{"formula": "As1 Br1 Ta1", "case": "Ge-for-As substitution (GeAs) in a sheet, 25% Ge substitution", "xc": "DFT-r2SCAN", "density of states within about 0.4 eV of the Fermi energy [states/eV per atom]": 0.499}
{"formula": "Ti3MoAl8", "sg": "Imm2", "case": "neutral Ti-on-Al antisite (site 1 of 8), 24-atom cell, from the pure elements", "xc": "DFT-r2SCAN", "ΔE_f [eV]": 0.10}